DFT results

step in which adsorbed CH₃OH and adsorbed Cl react to give adsorbed CH₃O and adsorbed HCl on Mo(110)
functional: harmonic transition-state theory on r2SCAN+rVV10//rev-vdW-DF2
remark: the same calculation in rev-vdW-DF2 missed its lab check on barriers; probably too high; no saddle, and the path may rise further
log10 of the forward rate constant in s⁻¹ (200 °C, per site at unit coverages): 0.4
log10 of the forward rate constant in s⁻¹ (300 °C, per site at unit coverages): 2.8
log10 of the forward rate constant in s⁻¹ (400 °C, per site at unit coverages): 4.4
log10 of the backward rate constant in s⁻¹ (300 °C, per site at unit coverages): 9.7

the asymmetric 64° grain boundary (-2 1 -15)/(6 -3 5) in D022 Al3Ti
functional: r2SCAN + Landauer transport
remark: this method missed its lab check on pure metals' clean boundaries; a form of nearly equal energy has another resistance
specific resistance: 2.88 fΩ m²
mean electron reflection probability (incident from the (-2 1 -15) grain): 58.9 %
mean electron reflection probability (incident from the (6 -3 5) grain): 60.5 %
Landauer conductance per area: 0.2076 ×10¹⁵ S/m²

rutile tin dioxide [P4₂/mnm], Zn_Sn defect, most favourable atomic arrangement for each defect charge
functional: DD-r2SCAN
remark: not checked against measurements
transition level above valence band (-1/-2): 1.90 eV
pressure coefficient of the transition level's height above the valence band (-1/-2): -1 meV/GPa
pressure coefficient of the transition level's depth below the conduction band (-1/-2): 55 meV/GPa

a-Al₂O₃ with a surface OH coverage of 7.2 per nm², reaction [C3H4F3S]* + MoCl5 → Cl* + [C3H4F3S]MoCl4 at a full inhibitor layer of CF3C2H4SH (bound by CF3C2H4SH + OH* → C3H4SF3* + H2O; 2.7 per nm²), less one molecule per cell,, 1.11 nm² of surface per supercell
functional: HSE06-D3(BJ)//r2SCAN+rVV10
remark: not checked against measurements; from a constrained structure, not a true saddle; one patch of a glass that a learned potential made; the products lie above the transition state; the slab has a lower form
transition-state energy (relative to the separated reactants): -1.50 eV

fluorinated m-HfO₂(-111) with 18.3 F/nm², reaction Hf(py)2* + 4 F* → Hf vacancy + HfF4(py)2(g) (py = pyridine) at a top Hf atom (originally bonded to already come out onto the surface, 6.3 Å from its site, and has 6 F), reconstructed surface, 1.31 nm² cell
functional: RPBE//r2SCAN+rVV10
remark: not checked against measurements; crowded by its periodic images; the surface has many rebuilt forms, and lower ones may exist; the surface is metastable, as it has a lower form
desorption energy of the etch product: 0.56 eV

hydrolytic cleavage of the silicon–carbon bond of the low-k organosilicate model compound SiF₃-CH₃ by H₃O⁺ in aqueous acid, 2 extra explicit H2O, [etchant] = 1 M, associative pathway
functional: r2SCAN-D4/SMD//B3LYP-D4
remark: this method missed its lab check; probably too high, as the hydronium must stay beside the bond
Gibbs energy barrier at 25 °C (largest rise from the reactants or any minimum reached first): 167.8 kJ/mol
log10 of the Eyring rate per bond in s⁻¹ (25 °C, 1 mol/L of etchant): -16.6

cyclo[CCHCHCHCH] adsorbed on Si-terminated CoSi2(111) precovered with 2.0 Co(Cp) per nm², slab area 1.49 × 10⁻¹⁴ cm² per cell
functional: rev-vdW-DF2
remark: this method missed its lab check on clean surfaces
formation energy (against CH4(g) and H2(g)): 5.75 eV

gas-phase silyl group transfer between Al(CH₃)₂Cl and SiH₂Cl₂ producing Al(SiHCl₂)(CH₃)₂ and HCl
functional: PBE0-D3(BJ)//ωB97X-D3(BJ)
remark: not checked against measurements
reaction enthalpy at 298 K: 155.5 kJ/mol